Computed values

Within hybrid DFT (HSE06), TbH3 [C2/m, no. 12] (remark: 4f levels left out) is found to have a theoretical E_g of 1.91 eV.

ScGaAl2O6 [R3, no. 146] was studied in DFT (r2SCAN), where its incompressibility equals 224 GPa.